| Crystal | System | Method | Remark | Transition-state energy referenced to the vapor-phase reactant [eV] |
|---|---|---|---|---|
| reaction Rh(acac)(cod)* → Rh(acac)* + cod* on Rh(111) precovered with 5.1 H per nm² | 1.57 nm² cell, acac: acetylacetonate, cod: 1,5-cyclooctadiene | RPBE//rev-vdW-DF2 | any barrier to entering the layer is left out; only an estimate, as no saddle converged | 2.24 |
| the reaction CH3OH* → CH2OH* + H* on Mo(321) precovered with 1.2 PhEt per nm² | 1.67 nm² cell, PhEt: ethylbenzene | rev-vdW-DF2 | this method missed its lab check on clean surfaces' barriers; any barrier to entering the layer is left out | -0.24 |
| reaction Ru(dmbd)(CO)3* → Ru(CO)3* + dmbd* on Ru(10-15) precovered with 1.2 dmbd per nm² | 1.69 nm² cell, dmbd: 2,3-dimethylbutadiene | optB88-vdW//rev-vdW-DF2 | the same calculation in rev-vdW-DF2 missed its lab check on clean surfaces' barriers | -3.76 |